Computed values

compound & symmetry & theory & modulus of rigidity (G) [GPa] & Young's modulus E [GPa] \\
\hline
Mn2Fe3Pd3 & P-4m2, no. 115 & r²SCAN & 45 & 124 \\
ScNb2MoC3H & R3m & r²SCAN & 122 & 312 \\